Calculations on Cr5MnSi2 [P-4m2, tetragonal] with r2SCAN meta-GGA yield an average Bader volume of Cr of 10.5 Å³, an average Bader volume of Mn of 11.1 Å³ and an average Bader volume of Si of 14.4 Å³.
Calculations on Ca6AgGa5 [Cmmm] with r2SCAN meta-GGA yield an average Bader volume of Ca of 14.9 Å³, an average Bader volume of Ag of 33.6 Å³ and an average Bader volume of Ga of 34.1 Å³.